DFT results

Mg3Y4Ru2(110) surface (P2/m, monoclinic), film 13.6 angstroms in thickness | r2SCAN | work function: 3.2 eV
Ag4CuIn(010) surface (Amm2, orthorhombic), film 4.4 angstroms in thickness | PBEsol | work function: 4.3 eV